Simulation summary

| crystal | space group | case | method | remark | result |
|---|---|---|---|---|---|
| monoclinic PdGa4O8 | C2/m | - | DFT (r2SCAN) | - | magnetization M 0.00 μB/atom |
| LiLa4AlTiO10 | Cmc21 | - | hybrid DFT (HSE06) | - | calculated minimum direct energy gap 4.93 eV; calculated band gap including spin-orbit coupling 4.87 eV |
| monoclinic BiGaO3 | C2/c | - | hybrid DFT (HSE06) | - | calculated minimum direct energy gap 4.00 eV |
| monoclinic Ba8V7O22 | C2/m | - | r2SCAN+U | - | crystal density 5.42 g/cm^3; energy above the lowest-energy combination of other phases 0 meV per atom |
| B20 CoSi(210) surface | P213 | without spin polarization | DFT (r2SCAN) | - | surface energy γ 2.29 J m⁻² |
| CaMg7Si4 | P-43m | - | DFT (r2SCAN) | - | E_f -0.22 eV per atom |
| tetragonal SmBiMoO5 | P4/mmm | - | r2SCAN+rVV10 | - | E_f -2.27 eV per atom |
| Ti6Cr6Ge3SiSb2 | P-6 | - | DFT (PBEsol) | - | largest atomic magnetic moment 0.91 Bohr magnetons; magnetic polarization J 0.22 T; magnitude of the spin polarisation of the Fermi-level density of states 63 %; energy advantage of parallel spin alignment over the best alternative arrangement 14 meV per magnetic atom |
| monoclinic Bi2NbO5 | P2 | - | r2SCAN+rVV10 | - | magnetization M 0.00 μB/atom |
| monoclinic InRhO2(OH)2 | Pm | - | r2SCAN+rVV10 | - | volume per atom 9.0 Å3/atom |
| monoclinic MgCrC2O6 | C2/m | - | r2SCAN+U+rVV10 | - | calculated minimum direct energy gap 1.96 eV |
| tetragonal Ag2CuPS4 | I-4 | - | DFT (r2SCAN) | - | E_f -0.29 eV per atom |
| orthorhombic NiCu4P2 | Cmcm | - | PET-MAD, harmonic, on a structure that the potential relaxed and DFT didn't | - | minimum optical mode frequency at Γ from a machine-learning force field (MLFF, imaginary modes negative) 62 cm⁻¹; maximum phonon frequency at Γ from a machine-learned interatomic potential (no NAC) 324 cm⁻¹; lowest phonon frequency at cell-doubling wavevectors from a machine-learning potential (negative if imaginary) 35 cm⁻¹; most negative phonon frequency (MLIP, 0 if no imaginary modes) 0 cm⁻¹; maximum phonon frequency (machine-learning potential) 343 cm⁻¹; first moment of the normalised phonon DOS from a machine-learned potential 182 cm⁻¹ |
| cubic Li6MnN4 | P-43m | - | DFT (r2SCAN) | - | magnetization M 0.09 μB/atom |
| orthorhombic CuScSnS3 | Cmc21 | - | r2SCAN+rVV10 | - | E_f -1.15 eV per atom |
| hexagonal FeRe3O12 | P63/m | - | r2SCAN+U | the magnetic order is undecided | magnetization M 0.31 μB/atom |
| Ruddlesden-Popper SrLa2Al2O7 | I4/mmm | - | hybrid DFT (HSE06) | - | calculated minimum direct energy gap 4.73 eV; crystal density 6.14 g/cm^3; energy above the lowest-energy combination of other phases 8 meV per atom |
| YAuRu2O6 | P-1 | - | DFT (r2SCAN) | - | crystal density 7.48 g/cm^3; energy above the lowest-energy combination of other phases 137 meV per atom; cohesive energy 5.32 eV per atom; DOS at EF 0.21 per eV per atom |
| trigonal MgGa2C2 | P3 | - | DFT (r2SCAN) | - | crystal density 4.18 g/cm^3; energy above the lowest-energy combination of other phases 20 meV per atom; cohesive energy 4.59 eV per atom; DOS at EF 0.14 per eV per atom |
| CsCl-type CoGa | - | - | DFT (r2SCAN) | - | shear modulus 93 GPa; Young's modulus (Y) 238 GPa |
| cubic Fe3CrO6(110) surface | Ia-3 | - | r2SCAN+U | - | surface energy γ 1.42 J m⁻² |
| monoclinic Nb2VCrAs4(101) surface | P2/m | - | DFT (r2SCAN) | - | surface energy γ 1.26 J m⁻² |
| Th3IrO4H4 | P4/mmm | - | r2SCAN+rVV10 | - | volume per atom 12.0 Å3/atom |
| orthorhombic Ag2TaSbO6(101) surface | Imm2 | - | DFT (r2SCAN) | - | surface energy γ 1.01 J m⁻² |
| YMnCoSi2 | I-4m2 | - | DFT (r2SCAN) | - | crystal density 5.59 g/cm^3; cohesive energy 4.96 eV per atom; DOS at EF 0.52 per eV per atom |
| orthorhombic Nb2N3(100) surface | Pnma | - | DFT (r2SCAN) | - | work function Φ 5.41 eV |
| orthorhombic Sr3CrF8 | Pmmm | - | r2SCAN+U | - | magnetization M 0.00 μB/atom |
| triclinic Al2Zr3P8O24F10 | P-1 | - | r2SCAN+rVV10 | - | volume per atom 13.1 Å3/atom |
| cubic FeF3 | P4332 | - | r2SCAN+U | - | stabilization energy of the most stable spin configuration found, collinear or not, relative to the trial's own configuration 12.0 meV per magnetic atom; frozen-geometry noncollinear (NCL) energy gain 12.3 meV per magnetic atom; angle between the closest noncollinear magnetic moments 120 °; stabilisation energy of non-collinear magnetic order with respect to the lowest-energy collinear order 11.2 meV per magnetic atom; energy gain of noncoplanar order over the lowest coplanar or collinear state 0.0 meV per magnetic atom; energy of the FM state above the lowest magnetic order (collinear or noncollinear) 116 meV per magnetic atom |
| monoclinic Sc2RhIr11Sn2B2 | Cm | - | DFT (r2SCAN) | - | crystal density 16.41 g/cm^3; energy above the lowest-energy combination of other phases 27 meV per atom; cohesive energy 6.66 eV per atom; DOS at EF 0.37 per eV per atom |
| LiBe4In4Al5Si6N20 | Pc | gap: HSE06, wavelength: 589, thickness: 500 | r2SCAN with independent particles and HSE06's gap, where absorption reaches 1 per μm | by direct transitions alone, 0.32 eV above the indirect gap | E(α = 1 μm⁻¹) 4.82 eV |
| orthorhombic YV6W | Pmmn | - | DFT (r2SCAN) | - | E_f 0.05 eV per atom |